Simulation summary

SnInPSe (P3m1); rev-vdW-DF2; bulk modulus 31 GPa
Nb4Ru (R-3m); HISS; bulk modulus 224 GPa
KNaPH (P3m1); MACE-MPA-0 (machine-learned potential); bulk modulus 20 GPa
Sr2NiGe (R3m); SevenNet-0 (machine-learned potential); bulk modulus 14 GPa
CeCuOSe (P4/nmm); PBEsol; bulk modulus 85 GPa
Rb₂PdOSe (Imm2); PBEsol; bulk modulus 35 GPa
SrGaAlTe₄ (P4/nbm); PET-OMat-S+D3(BJ) (machine-learned potential); bulk modulus 27 GPa
NaIrSe₂ (R3m); PET-MAD-S 1.6 (machine-learned potential); bulk modulus 61 GPa
Ti₆NbMo₂Ni₃ (Cmmm); PBEsol (remark: doubtful: it relaxed to a cell whose proportions differ from the given one's by over 8%); bulk modulus 168 GPa
HfPdTe4 (P-3m1); PBEsol; bulk modulus 40 GPa
TiPdB (P3̄m1); MACE-MPA-0 (machine-learned potential); bulk modulus 114 GPa
SrPd2Zn (R-3m); MACE-MPA-0 (machine-learned potential); bulk modulus 51 GPa